Relaxed structures from a DFT study of BMe3 adsorbed on bare monoclinic ZrO2(-111)

They can include metastable forms and reference structures, such as a clean host or a free molecule. Learned potentials proposed many of the starting structures, and made any amorphous part.

A slab (BC3H9O72Zr36), relaxed in r2SCAN+rVV10 with the first 36 atoms held:
121
Lattice="11.9703 0 0 -4.9808 11.1149 0 0 0 30" pbc="T T F"
O 8.003 3.232 5
O 2.352 6.937 5
O -3.298 10.642 5
O 10.682 0.442 5.446
O 5.032 4.147 5.446
O -0.619 7.852 5.446
O 4.436 0.532 5.537
O -1.214 4.237 5.537
O 5.106 7.942 5.537
O 8.232 0.659 5.926
Zr 9.528 2.347 5.899
O 2.582 4.364 5.926
Zr 3.877 6.052 5.899
O -3.069 8.069 5.926
Zr -1.773 9.757 5.899
O 1.8 2.027 6.142
O 8.12 5.732 6.142
O 2.47 9.437 6.142
Zr 3.832 2.599 6.155
Zr -1.819 6.304 6.155
Zr 4.501 10.009 6.155
Zr 6.307 0.128 6.431
Zr 0.589 0.353 6.428
Zr 0.657 3.833 6.431
Zr 6.909 4.058 6.428
Zr 6.976 7.538 6.431
Zr 1.258 7.763 6.428
O 5.876 2.143 6.948
O 0.226 5.848 6.948
O 6.546 9.553 6.948
O -0.562 2.257 7.149
O 5.758 5.962 7.149
O 0.108 9.667 7.149
O 8.593 3.098 7.498
O 2.943 6.803 7.498
O -2.708 10.508 7.498
O 3.776 2.954 8.138
O -1.877 6.651 8.137
O 4.444 10.364 8.138
O 6.694 0.215 8.512
O 1.042 3.921 8.515
O 7.362 7.624 8.509
O 0.241 0.307 8.742
O 6.561 4.006 8.738
O 0.911 7.711 8.735
Zr 5.542 2.068 9.05
Zr -0.106 5.774 9.049
Zr 6.209 9.481 9.05
O 4.253 0.471 9.204
O -1.398 4.176 9.221
O 4.92 7.882 9.201
Zr -0.286 2.299 9.318
Zr 6.045 5.997 9.287
Zr 0.394 9.699 9.29
Zr 8.618 3.605 9.52
Zr 2.967 7.313 9.52
Zr -2.682 11.008 9.502
O 9.733 1.721 9.599
O 4.092 5.427 9.599
O -1.563 9.132 9.589
Zr 8.45 0.121 9.759
Zr 2.805 3.842 9.752
Zr -2.853 7.538 9.752
O 1.785 1.889 10.066
O 8.099 5.592 10.07
O 2.449 9.296 10.068
O 7.3 1.981 10.3
O 1.647 5.684 10.3
O -4.003 9.39 10.29
O 4.566 2.942 10.668
O -1.079 6.665 10.659
O 5.231 10.35 10.669
O 6.063 6.515 11.305
O 0.411 10.191 11.313
O -0.267 2.766 11.351
O -2.393 11.055 11.642
O 8.924 3.64 11.679
O 3.245 7.337 11.661
O 2.466 3.748 11.847
O -3.192 7.471 11.842
O 8.102 0.038 11.854
Zr 1.482 1.79 12.287
Zr 7.685 2.053 12.373
Zr 7.742 5.55 12.367
Zr 2.03 5.755 12.387
Zr 2.107 9.238 12.38
Zr -3.622 9.471 12.375
O 0.23 0.164 12.619
O 6.543 3.866 12.638
Zr -1.141 7.013 12.639
Zr 4.512 3.298 12.654
O 0.895 7.559 12.682
Zr 5.183 10.711 12.657
O 5.766 1.532 12.897
O 0.092 5.215 12.866
Zr 5.129 7.256 12.911
O 6.435 8.943 12.892
Zr -0.508 10.95 12.917
Zr -1.233 3.573 12.975
O 9.564 1.627 13.236
O 3.312 1.734 13.336
O 3.911 5.355 13.259
O -2.354 5.491 13.321
O -1.744 9.075 13.261
O 3.982 9.153 13.355
O 0.427 2.638 13.791
O 6.651 6.363 13.8
O 1.015 10.067 13.808
H 9.712 3.213 15.187
B 0.139 2.716 15.303
H 11.05 0.7 15.405
H -1.26 4.68 15.384
C -1.284 3.596 15.547
H 1.465 4.542 15.543
H 0.832 0.59 15.636
H 2.312 3.014 15.813
C -0.051 1.206 15.852
C 1.36 3.535 15.972
H -1.387 3.486 16.628
H -0.2 1.173 16.936
H 1.244 3.668 17.053

A slab (BC3H9O72Zr36), relaxed in r2SCAN+rVV10 with the first 36 atoms held:
121
Lattice="11.9703 0 0 -4.9808 11.1149 0 0 0 30" pbc="T T F"
O 8.003 3.232 5
O 2.352 6.937 5
O -3.298 10.642 5
O 10.682 0.442 5.446
O 5.032 4.147 5.446
O -0.619 7.852 5.446
O 4.436 0.532 5.537
O -1.214 4.237 5.537
O 5.106 7.942 5.537
O 8.232 0.659 5.926
Zr 9.528 2.347 5.899
O 2.582 4.364 5.926
Zr 3.877 6.052 5.899
O -3.069 8.069 5.926
Zr -1.773 9.757 5.899
O 1.8 2.027 6.142
O 8.12 5.732 6.142
O 2.47 9.437 6.142
Zr 3.832 2.599 6.155
Zr -1.819 6.304 6.155
Zr 4.501 10.009 6.155
Zr 6.307 0.128 6.431
Zr 0.589 0.353 6.428
Zr 0.657 3.833 6.431
Zr 6.909 4.058 6.428
Zr 6.976 7.538 6.431
Zr 1.258 7.763 6.428
O 5.876 2.143 6.948
O 0.226 5.848 6.948
O 6.546 9.553 6.948
O -0.562 2.257 7.149
O 5.758 5.962 7.149
O 0.108 9.667 7.149
O 8.593 3.098 7.498
O 2.943 6.803 7.498
O -2.708 10.508 7.498
O 3.777 2.96 8.137
O -1.874 6.67 8.137
O 4.449 10.374 8.14
O 6.695 0.215 8.511
O 1.045 3.919 8.508
O 7.364 7.632 8.511
O 0.242 0.301 8.742
O 6.56 4.01 8.738
O 0.91 7.714 8.739
Zr 5.542 2.066 9.048
Zr -0.109 5.774 9.047
Zr 6.208 9.482 9.06
O 4.246 0.474 9.193
O -1.402 4.18 9.183
O 4.916 7.882 9.185
Zr -0.277 2.292 9.288
Zr 6.04 6.002 9.287
Zr 0.393 9.705 9.285
Zr 8.618 3.615 9.511
Zr 2.969 7.313 9.517
Zr -2.685 11.014 9.524
O 9.746 1.725 9.617
O 4.093 5.424 9.611
O -1.559 9.134 9.61
Zr 8.458 0.124 9.764
Zr 2.8 3.831 9.755
Zr -2.854 7.543 9.758
O 1.782 1.89 10.071
O 8.096 5.606 10.063
O 2.451 9.302 10.069
O 7.3 1.982 10.29
O 1.645 5.679 10.295
O -4.006 9.387 10.315
O 4.56 2.93 10.669
O -1.093 6.638 10.668
O 5.224 10.333 10.684
O -0.234 2.85 11.296
O 6.074 6.55 11.304
O 0.432 10.247 11.295
O 8.907 3.664 11.644
O 3.261 7.335 11.647
O -2.39 11.051 11.669
O 8.118 0.066 11.867
O 2.472 3.76 11.86
O -3.189 7.472 11.865
Zr 1.437 1.844 12.36
Zr 7.681 2.084 12.362
Zr 7.768 5.553 12.355
Zr 2.041 5.772 12.374
Zr 2.108 9.253 12.358
Zr -3.609 9.477 12.404
O 0.21 0.176 12.554
Zr 4.511 3.303 12.65
O 6.535 3.886 12.62
Zr -1.128 7.012 12.645
O 0.898 7.581 12.632
Zr 5.172 10.729 12.685
O 5.767 1.553 12.912
Zr -1.185 3.565 12.896
O 0.127 5.248 12.919
Zr 5.136 7.252 12.917
Zr -0.503 10.968 12.9
O 6.43 8.969 12.986
O 9.546 1.707 13.25
O -1.692 9.062 13.228
O 3.912 5.375 13.28
O 3.966 9.148 13.319
O 3.308 1.753 13.361
O -2.333 5.463 13.357
O 0.319 2.631 13.8
O 6.675 6.35 13.79
O 1.018 10.075 13.797
H 11.186 0.533 14.889
H -3.509 10.211 15.002
H -3.626 8.413 15.12
H 4.623 10.851 15.281
C -3.999 9.366 15.508
B 6.401 9.446 15.544
C 5.705 10.858 15.464
H 4.534 8.207 15.669
H 6.032 7.253 15.934
C 5.558 8.226 16.059
H 10.762 0.123 16.494
H -3.619 9.419 16.537
H 5.428 8.383 17.14
